According to r²SCAN, a Be_{Ga} center in ZnInGaO4 (space group R3m) (ordered approximant, net defect charge +1 e) has a Be displacement from the ideal lattice site of 0.39 angstrom.